Calculated properties

Crystal & Space group & Method & Result \\
\hline
GaZn$_{15}$ & P$\bar{6}$m2 & r2SCAN & d$_{NN}$(Zn–Zn) 2.59 angstrom; Zn–Ga nearest-neighbor distance 2.60 angstrom \\
HfHg$_{3}$O$_{2}$F$_{6}$ & R$\bar{3}$m & r²SCAN+rVV10 & Pugh's ductility index (B/G) 3.05; P-wave velocity V$_{P}$ 3.46 km s⁻¹; transverse acoustic velocity 1.65 km s⁻¹; Debye sound velocity v$_{D}$ 1.86 km s⁻¹; Debye temperature 226 K; κ$_{L}$,min 0.63 W m-1 K-1 \\
GaSrAtO$_{6}$ & P$\bar{3}$1c & r2SCAN & effective mass of electrons in the (001) plane 0.60 m₀; electron mass parallel to the c-axis 1.1 m₀ \\
Eu3GaO6 & Cmc21 & r2SCAN & stiffness matrix element C$_{44}$ 54.9 GPa; stiffness matrix element C$_{55}$ 48.8 GPa; stiffness matrix element C$_{66}$ 44.5 GPa \\
NiPNO$_{5}$ & Pmn2$_{1}$ & r²SCAN+U+rVV10 & ⟨V$_{Bader}$⟩(Ni) 11.5 Å³; ⟨V$_{Bader}$⟩(P) 2.8 Å³; ⟨V$_{Bader}$⟩(N) 10.7 Å³; ⟨V$_{Bader}$⟩(O) 15.6 Å³ \\
Sc$_{4}$BiN$_{3}$ & P6$_{3}$/mmc & r2SCAN & ε$_{2}$ at 3 eV excluding the intraband (Drude) term 3.7; ε$_{2}$ at 5 eV excluding the intraband (Drude) term 7.5 \\
Ba4AgP & P4/mmm & r2SCAN & atomic volume 41.3 Å³ per atom \\
Ta$_{2}$Ca$_{2}$O$_{6}$F & Fd$\bar{3}$m & r2SCAN & ε$_{2}$ at 3 eV excluding the intraband (Drude) term 0.21; ε$_{2}$ at 5 eV excluding the intraband (Drude) term 3.7 \\
Pt$_{2}$Mg$_{2}$Ca & P4/mbm & r2SCAN & Mg–Pt nearest-neighbor distance 2.70 angstrom; d$_{NN}$(Ca–Ca) 2.96 angstrom \\
ordered Ba$_{0.5}$Sr$_{1.5}$Sn & Pmc2$_{1}$ & r2SCAN & computed lowest direct energy gap with spin–orbit effects 0.43 eV \\
In$_{4}$CdP$_{4}$S & R3m & r²SCAN+rVV10 & stiffness matrix element C$_{11}$ 117 GPa; stiffness matrix element C$_{12}$ 48.1 GPa; stiffness matrix element C$_{13}$ 41.2 GPa; stiffness matrix element C$_{33}$ 124 GPa; stiffness matrix element C$_{44}$ 25.3 GPa; stiffness matrix element C$_{14}$ -10.4 GPa \\
LiMgPdSn-type SnCoFeTi & - & r2SCAN & CIELAB lightness L* 75; redness (a*) 1; b* value -5; CIE 1976 a,b chroma 5 \\
Cs$_{2}$RuNO$_{5}$C$_{2}$Cl$_{3}$ & P$\bar{1}$ & r2SCAN & ∂E$_{g}$/∂p -48.0 meV/GPa; computed band gap volume deformation potential 0.66 eV; computed direct band gap deformation potential ∂E$_{g}$,dir/∂ln V 0.71 eV; bulk modulus 13.8 GPa \\
K$_{3}$Po$_{2}$S & P$\bar{6}$2m & r²SCAN+rVV10 & K 3p electron count per atom (filled states) 6.0; occupied K 3p band center relative to the Fermi level -14.18 eV; Po 6p electron count per atom (filled states) 4.7; occupied Po 6p band center relative to the Fermi level -1.46 eV; S 3p electron count per atom (filled states) 4.8; occupied S 3p band center relative to the Fermi level -2.64 eV \\
MnBi$_{4}$S$_{7}$ & C2/m & r²SCAN shifted to the HSE06 gap & long-wavelength refractive index 3.28; ε$_{inf}$ 10.7; index of refraction at 589 nm 3.90; double refraction at long wavelengths 0.377; birefringence (λ = 589 nm) 0.614; lowest photon energy with direct absorption coefficient α$_{dir}$ ≥ 1 μm⁻¹ 2.18 eV \\
PtVTi$_{2}$C & P4/mmm & r2SCAN & V–C nearest-neighbor distance 1.96 angstrom; Ti–C nearest-neighbor distance 2.08 angstrom; Ti–Pt nearest-neighbor distance 2.86 angstrom \\
AlCu$_{2}$Ni$_{6}$ & P4$_{2}$/mnm & r2SCAN & ρ × λ (worst axis) 10.1 ×10⁻¹⁶ Ω m²; degree of transport spin polarisation 59 % \\
CuRhSr$_{6}$ & P$\bar{3}$1c & r2SCAN & ⟨q$_{Bader}$⟩(Sr) 0.90 e; ⟨q$_{Bader}$⟩(Rh) -3.10 e; ⟨q$_{Bader}$⟩(Cu) -2.27 e \\
Ga$_{4}$ZrY & Immm & r2SCAN & Ga 4p electron count per atom (filled states) 2.3; occupied Ga 4p band center relative to the Fermi level -3.28 eV \\
Sc4SbTe2Se & P2/m & r2SCAN & ⟨V$_{Bader}$⟩(Sc) 12.3 Å³; ⟨V$_{Bader}$⟩(Sb) 37.3 Å³; ⟨V$_{Bader}$⟩(Te) 38.2 Å³; ⟨V$_{Bader}$⟩(Se) 30.9 Å³ \\
UMn$_{2}$Tl$_{3}$Se$_{6}$ & C2/m & r²SCAN+rVV10 & electron effective mass for density of states calculations 1.7 m₀; effective conduction band density of states (300 K) 5.4e+19 per cm³; energy separation to the next conduction band of the same spin 0.07 eV; ΔE from CBM to opposite-spin CBM 0.50 eV; effective mass of holes 0.83 m₀; DOS effective mass m*$_{DOS}$ (holes) 1.0 m₀ \\
NbTiCP & P$\bar{6}$m2 & r2SCAN & ε$_{2}$ at 3 eV excluding the intraband (Drude) term 16; ε$_{2}$ at 5 eV excluding the intraband (Drude) term 11 \\
Ag3Sc3SnSe8 & R-3m & r2SCAN & CIELAB lightness L* 64; redness (a*) -1; b* value -1; CIE 1976 a,b chroma 2 \\
Cs3PbNp3S8 & R-3m & r²SCAN+rVV10 & degree of transport spin polarisation 100 % \\